{"formula": "CaCdHf2O6", "sg": "R3, rhombohedral", "xc": "DD-r2SCANH with spin-orbit coupling", "calculated band gap Eg [eV]": 6.39}
{"formula": "ordered MoTe0.5Se1.5", "sg": "Cmce, orthorhombic", "xc": "r2SCAN+D4", "average volume per atom [Å3/atom]": 22.5}
{"formula": "CuIn3La2", "sg": "P3m1, trigonal", "xc": "r2SCAN", "formation enthalpy [eV per atom]": -0.58}
{"formula": "Zr4N5", "sg": "C2/m", "case": "interstitial Cd", "xc": "r2SCAN", "remark": "with one Zr atom pushed out of its site", "ΔV_rel(Cd_i) [Å3]": 4.5}